Computed values

r2SCAN+rVV10 gives a Se vacancy with added NH near the interface of amorphous HfO2 on monolayer WSe2 (1.6 Å into the monolayer WSe2 from interface 1) (remark: one site in one model; a metastable level in HSE06; the passivant doesn't stay bonded at the defect; the same calculation in HSE06 missed its lab check) a thermodynamic charge transition level ε(-1/-2) relative to the valence band maximum of monolayer WSe2 of 1.22 eV.